* Sb2Se2Te in R3m, sheet, 2 layers: PET-OMAD-S+D3(BJ) (machine-learned potential) cleavage energy 0.74 J/m2